Within mBJ, Zr5Sn13O36 (#2) is found to have a computed TB-mBJ bandgap of 4.26 eV. Ba2DyBiO6 (Fm-3m) was studied in mBJ (remark: 4f levels left out), where its computed TB-mBJ bandgap equals 3.36 eV.